Calculated properties

rev-vdW-DF2 gives Ta(NH2)(HF)F4 adsorbed on N-terminated ε-TaN(10-11) (remark: some starts fell apart, so it may be short-lived) a total net Bader charge summed over the adsorbate atoms of -0.88 e and an adsorption-induced work function change at a coverage of one adsorbate per 1.12 nm² of 0.47 eV.
r2SCAN+rVV10 predicts that a surface N atom (bonded to 3 Al, and to Al of the adsorbate; level with the adsorbate-free surface's top heavy atom) beside intact adsorbed AlEt3 on bare AlN(10-10) (coverage 1.08 per nm²) (remark: partly dissociated, with a bond stretched by over 18%; at best metastable, as a reacted form is lower) has a shortest N–Al bond length of 1.87 Å, a longest N–Al bond of 1.90 Å and a N–Al bond length to the adsorbate of 1.86 Å.
harmonic transition-state theory on RPBE//rev-vdW-DF2 predicts that CH3CH2I* → CH2CH2I* + H* on Ru(0001) already carrying 2.9 × 10¹⁴ CH2CHCH2/cm² (1.02 nm² cell) (remark: an adsorbed state may be short-lived) has a log10 of the reverse rate coefficient in s⁻¹ per surface site at 300 °C, for unit coverages of the reacting species of 10.7.
r2SCAN on r2SCAN+rVV10 geometries gives a freestanding (011)-oriented antipolar Pbca HfO2 thin film with a thickness of 8 cation layers (indexed on a 10.0 × 5.2 × 5.0 Å cell, with 6 H2O taken up on each face per 72 Å² cell) (remark: not checked against measurements) an energy measured from the monoclinic (P21/c) bulk and a reservoir of free H2O at 0 K of -2.2 meV per cation and an energy of the parent bulk crystal relative to the bulk monoclinic (P21/c) phase of 44.1 meV per cation.
r2SCAN+rVV10 gives initially bare α-quartz SiO2(0001), closed by siloxane bridges, after replacing 1.4 O per nm² by S (1.44 nm² cell) an energy of the highest occupied electronic state in the slab's upper half, with the vacuum level at zero of -7.49 eV and a LUMO level of the upper half of the slab relative to vacuum of -1.45 eV.
DFT-HSE06 predicts that W in an interstitial position in sapphire (aluminum(III) oxide) (net spin 1 μB at charge +3 and 2 μB at charge +2, in a metastable form at charge +3) (remark: one charge is never the lowest (negative U); the same atoms are lower as another defect) has an offset ΔQ of the potential energy curve minima for charge states +3 and +2 of 0.97 amu^½ Å and a peak atomic displacement for the +3/+2 charge-state pair of 0.09 Å.
rev-vdW-DF2//r2SCAN+rVV10 gives the reaction HCl(g) → HCl(surface, split or whole) on rearranged bare monoclinic ZrO2(001) after adsorption of 2.8 HCl/nm² (1.07 nm² cell) (remark: not checked against measurements; a rebuilt layer, which a real surface needn't reach) an average reaction energy from zero to this coverage of -1.91 eV and an avg. reaction energy, initial coverage 0.9 nm⁻², final coverage as stated of -1.58 eV.
LAK on r2SCAN geometries gives an In atom (bonded to 5 O; 3.00 Å from the defect) at interstitial H (charge -1; as a hydroxyl; nearest metals Ga at 2.3 Å, Ga at 2.4 Å, In at 2.8 Å, In at 3.0 Å and In at 3.1 Å) in amorphous indium-gallium oxide (3:1 In:Ga) (remark: such values missed their lab check, which had only other elements; a learned potential made the glass; it may ionize in a larger cell; metals trap two of the electrons, and in HSE06 such forms are almost never as stable as charge +1) a ¹¹⁵In quadrupolar coupling constant C_Q of 168 MHz.
r2SCAN+rVV10//rev-vdW-DF2 gives the reaction SiH3CH3* → CH3* + SiH3* on Si-terminated NbSi2(10-12) precovered with 3.9 N(CH3)2 per nm² (1.53 nm² cell) (remark: the same calculation in rev-vdW-DF2 missed its lab check on clean surfaces' barriers; the surface itself rearranges; the layer rearranges into a higher form than its reference, and a lower one may exist) an Ea,rev (from separately adsorbed products) of 2.20 eV and a TS energy vs. gas-phase reactant of 1.64 eV.
ωB97M-V/C-PCM//B3LYP-D4 gives the aqueous cleavage of the Si-O bond of the silicon oxynitride cluster model Si(NH2)2(OH)-OSiH3 by HF with HCl (3 further explicit waters, etchant at 1 mol/L, its parts already together, associative path) (remark: this method missed its lab check; in ωB97M-V/SMD it lies below a neighboring minimum, so is no barrier from that side) a TS2 free energy referenced to the free reactants (H-transfer step, T = 25 °C) of -50.3 kJ mol⁻¹, a ΔG(TS5) vs. separated reactants (H transfer, 25 °C) of -97.2 kJ mol⁻¹ and a G(TS6) − G(separated reactants), H transfer, 25 °C of -84.9 kJ mol⁻¹.
DFT-HSE06 gives Ir substituting for Si in beta-trisilicon tetranitride (charge -1, spin 1, about Cs symmetry, nucleus: Si with 4 N at 1.66 to 1.75 Å, 3.06 Å from the atom with the most spin, mean of 2 alike) (remark: the ground state is unsure; the isotropic part lacks core polarization) an isotropic HFCC of ²⁹Si of -11.5 MHz and an anisotropic ²⁹Si hyperfine constant b (A∥ = a + 2b) of -0.74 MHz.
r2SCAN+rVV10 predicts that a single Nb adatom on monolayer MoSe2 (unreacted with the surface) (remark: this method missed its lab check) has an adatom adsorption energy vs. free atom, sign chosen so that positive means bound of 2.17 eV.
HSE06-D3(BJ)//r2SCAN+rVV10 gives the reaction O-H* + ZrCp(NMe2)3 → O-Zr(C5H5)(NMe2)2* + HNMe2 (first ligand exchange) on OH-functionalized amorphous InGaZnO4 (6.9 groups/nm²) (1.16 nm² cell) (remark: one patch of a glass that a learned potential made) a theoretical band gap of the thin slab before the reaction step (surface states included) of 3.00 eV, a top of the slab's occupied states referenced to vacuum before the step of -6.69 eV, an E_LUMO of the slab vs. vacuum (before the step) of -3.68 eV, a theoretical band gap Eg of the thin slab with surface states at the transition-state geometry of 2.48 eV, a theoretical thin-slab band gap including surface states after the reaction and removal of any gaseous product of 2.66 eV and a vacuum-referenced highest occupied level of the reacted slab once any volatile product has desorbed of -5.68 eV.
r2SCAN+rVV10//rev-vdW-DF2 predicts that the reaction Ir(C2H4)2(acac)* → Ir(CH3C(O)CC(CH3)O)(C2H4)2* + H* on Ir(111) precovered with 7.4 O per nm² (1.61 nm² cell, acac: acetylacetonate) (remark: the same calculation in rev-vdW-DF2 missed its lab check on clean surfaces' barriers) has an activation energy from the adsorbed reactant of 1.48 eV and a TS energy vs. gas-phase reactant of -0.81 eV.
r2SCAN+rVV10 predicts that a Si atom (in F2Si; bonded to 2 F, and to Cl and Si of the surface) of reacted SiF2 (turned into ClF2Si (with Cl from the slab, on Si)) on chlorine-passivated Si(100)-2×1 surface with a single Cl on every dimer atom (coverage 0.85 per nm²) (remark: other products may be lower) has an interatomic distance between bonded Si and F atoms of 1.58 Å, a distance from adsorbate Si to the bonded surface Cl atom of 2.02 Å, a Si–Si bond length to the surface of 2.33 Å and a vertical position with respect to the top non-H surface atom prior to adsorption of 0.1 Å.
TASK on r2SCAN geometries gives GaP (F-43m) with Si on 6.25% of the Ga sites (1.5×10²¹ cm⁻³) (periodic array of neutral dopants, at the undoped r2SCAN lattice, no spin-orbit coupling) (remark: not checked against measurements) a theoretical band gap Eg of the undoped host of 2.369 eV.